Simulation summary

orthorhombic Al5Re in Amm2 was studied in AM05, where its density of states within about 0.4 eV of the Fermi level equals 0.218 states/eV per atom.